We ran r2SCAN on LaRhGe (#109) and found that its heat of formation is -0.96 eV per atom.

When Sr3GaAs3 (#62) is calculated with r2SCAN+rVV10, the heat of formation is -1.23 eV per atom.